Calculated properties

optB88-vdW//rev-vdW-DF2 predicts that the reaction Mo(NH2)Cl* + H* → Mo(NH2)* + HCl* on Mo/N-terminated β-Mo2N(001) (remark: this method puts whole depositions too far uphill; the program warned about an electronic state) has a surface reaction energy ΔE, each adsorbate in its own cell of 2.68 eV.
RPBE//rev-vdW-DF2 gives O₂(ads) → 2 O(ads) on Ir(211) (remark: not checked against measurements) a surface reaction energy ΔE, each adsorbate in its own cell of -2.59 eV.
r2SCAN+rVV10//rev-vdW-DF2 gives side-chain bond scission in cyclo[C(C(CH)(CH₃))CHCHC(CH₃)CHCH]* to form cyclo[C(C(C)(CH₃))CHCHC(CH₃)CHCH]* and H* on Ru(0001) (remark: not checked against measurements) a surface reaction energy ΔE, each adsorbate in its own cell of -0.27 eV.
RPBE//rev-vdW-DF2 gives the reaction TaH(CH3)3Cl* → Ta(CH3)3Cl* + H* on Al-terminated Al3Ta(110) (remark: this method puts whole depositions too far uphill) a surface reaction energy ΔE, each adsorbate in its own cell of 0.13 eV.
RPBE//rev-vdW-DF2 predicts that *CH₃COH → *CH₃CO + *H over Rh(111) (remark: not checked against measurements) has a surface reaction energy ΔE, each adsorbate in its own cell of -0.47 eV.
r2SCAN+rVV10//rev-vdW-DF2 gives Si₃H₈* dissociation to SiH₃SiH₂SiH₂* + H* over Si-precovered, Si-terminated CoSi₂(111) (16.1 adatoms/nm²) (surface cell area 1.12 nm²) (remark: not checked against measurements) a surface reaction energy ΔE, each adsorbate in its own cell of -1.16 eV.
r2SCAN+rVV10 gives the reaction [CHO2]* + MoO2Cl2 → Cl* + [CHO2]MoO2Cl at a full inhibitor layer of HCOOH (bound by HCOOH + NH2* → CHO2* + NH3; 4.3 per nm²), less one molecule per cell, on amorphous Si3N4 with 4.3 NH2 and 4.3 NH per nm² (1.16 nm² cell) (remark: not checked against measurements; its edge-sharing tetrahedra may be unusually reactive; one patch of a glass that a learned potential made; the separated products may be too high; the slab has a lower form) a ΔE_r for non-interacting reactants going to non-interacting products of 0.52 eV.
rev-vdW-DF2 gives *MoH₂ → *MoH + *H over Mo(110) (remark: this method puts whole depositions too far uphill) a surface reaction energy ΔE, each adsorbate in its own cell of 0.00 eV.
HSE06-D3(BJ)//r2SCAN+rVV10 gives the reaction [C5H7O2]* + MoF6 → F* + [C5H7O2]MoF5* at a full inhibitor layer of acetylacetone (enol) (bound by Hacac → C5H7O2* + H*; 0.7 per nm²) on non-crystalline SiO₂ with 4.1 surface OH groups per square nanometer (1.45 nm² supercell) (remark: not checked against measurements; a product has no bond to the surface, and might desorb; one patch of a glass that a learned potential made; other bonds change too; the slab has a lower form) a ΔE, separated reactants → adsorbed products of -0.97 eV.
rev-vdW-DF2 gives the elementary step acac* + H₂O* -> Hacac* + OH* on the Ni(111) surface (Hacac: acetylacetone (enol), acac: acetylacetonate) (remark: not checked against measurements) a surface reaction energy ΔE, each adsorbate in its own cell of 0.00 eV.
HSE06-D3(BJ)//r2SCAN+rVV10 gives the reaction Si-H* + SiHCl3 → Si-Cl* + SiH2Cl2 on H-capped silicon (100)-(2×1) surface, one H on each atom of the dimers (1.18 nm² supercell) (remark: not checked against measurements) a ΔE, separated reactants → adsorbed products of -0.39 eV, a ΔE_r for non-interacting reactants going to non-interacting products of -0.04 eV and a desorption energy of the gaseous by-product of 0.35 eV.
rev-vdW-DF2//r2SCAN+rVV10 gives the reaction As (adatom) + Si (top layer) → As (top layer) + Si (adatom) (an adatom's exchange into the top layer) on clean Si(001)-2×1 at an in-plane strain of −1.5% (2.29 nm² surface cell) (remark: not checked against measurements) a reaction energy (ΔE_rxn) of -0.02 eV and a reaction energy for forming the product at the most favourable site found of -0.36 eV.
HSE06-D3(BJ)//r2SCAN+rVV10 gives the reaction O-H* + Ru(tmm)(CO)3 → O-Ru(CO)3(tmm·H)* (Ru(tmm)(CO)3 = tricarbonyl(trimethylenemethane)ruthenium) at a full inhibitor layer of (dimethylamino)trimethylsilane (bound by SiMe3(NMe2) + H* → SiC3H9* + C2H7N; 2.7 per nm²) on amorphous WO₃ with 4.1 × 10¹⁴ OH/cm² (model of W native oxide) (1.46 nm² supercell) (remark: not checked against measurements; one patch of a glass that a learned potential made) a ΔE, separated reactants → adsorbed products of 2.45 eV.
rev-vdW-DF2//r2SCAN+rVV10 predicts that the reaction Ge-H* + BuSH → Ge-SBu* + H2 (BuSH = butanethiol) on H-capped germanium (100)-(2×1) surface, one H on each atom of the dimers (1.28 nm² supercell) (remark: not checked against measurements) has a ΔE, separated reactants → adsorbed products of -0.77 eV, a ΔE_r for non-interacting reactants going to non-interacting products of -0.72 eV and a desorption energy of the gaseous by-product of 0.05 eV.
rev-vdW-DF2//r2SCAN+rVV10 predicts that the reaction [C5H7O2]* + HfCp(NMe2)3 → NMe2* + [C5H7O2]Hf(C5H5)(NMe2)2* (HfCp(NMe2)3 = (cyclopentadienyl)tris(dimethylamido)hafnium) at a full inhibitor layer of acetylacetone (enol) (bound by Hacac → C5H7O2* + ½ H2; 2.7 per nm²) on pristine Cu(111) (1.48 nm² supercell) (remark: not checked against measurements; a product has no bond to the surface, and might desorb) has a ΔE, separated reactants → adsorbed products of -1.42 eV.
rev-vdW-DF2 gives the reaction CCN* → C2* + N* on Si-terminated IrSi(011) (axes b < a < c) (remark: not checked against measurements) a surface reaction energy ΔE, each adsorbate in its own cell of 1.38 eV.
rev-vdW-DF2 predicts that the elementary step cyclo[C(CH₂CH₃)CH₂CH₂CH₂CH]* → cyclo[C(CH₂CH₃)CH₂CH₂CHCH]* + H* on the Al/Ni-terminated NiAl(110) surface (remark: not checked against measurements) has a surface reaction energy ΔE, each adsorbate in its own cell of 0.54 eV.
RPBE//rev-vdW-DF2 gives *HCOOH → *HCOO + *H over W(110) (remark: not checked against measurements) a surface reaction energy ΔE, each adsorbate in its own cell of -1.00 eV.
RPBE//rev-vdW-DF2 gives N loss from TiNBr₃* to give TiBr₃* and N* on N/Ti-terminated TiN(100) (remark: this method puts whole depositions too far uphill) a surface reaction energy ΔE, each adsorbate in its own cell of 2.46 eV.
r2SCAN+rVV10//rev-vdW-DF2 predicts that the reaction Ti(CH3)(Cp)* → Ti(Cp)* + CH3* on Si-terminated C49-TiSi2(021) (axes a < c < b) (remark: this method puts whole depositions too far uphill) has a surface reaction energy ΔE, each adsorbate in its own cell of -1.30 eV.
RPBE//rev-vdW-DF2 gives the reaction Ru(C2H4)F4* → RuF4* + C2H4* on Al-terminated RuAl(100) (remark: this method puts whole depositions too far uphill) a surface reaction energy ΔE, each adsorbate in its own cell of 0.20 eV.
optB88-vdW//rev-vdW-DF2 gives the reaction SiI3CH2CHCH2* → CH2CHCH2* + SiI3* on Co/Si-terminated CoSi(100) (remark: not checked against measurements) a surface reaction energy ΔE, each adsorbate in its own cell of -1.22 eV.
RPBE//rev-vdW-DF2 gives the reaction of adsorbed Ta(CH₃)(NH₂)Cl₂ with adsorbed H to form adsorbed Ta(NH₂)Cl₂ and CH₄ on the N-terminated (101̄1) surface of ε-TaN (remark: this method puts whole depositions too far uphill) a surface reaction energy ΔE, each adsorbate in its own cell of 0.04 eV.
r2SCAN+rVV10//rev-vdW-DF2 gives the dissociation of adsorbed CH₃ into adsorbed CH₂ and H on the Al/Sc-terminated Al₃Sc(111) surface (remark: not checked against measurements) a surface reaction energy ΔE, each adsorbate in its own cell of -0.38 eV.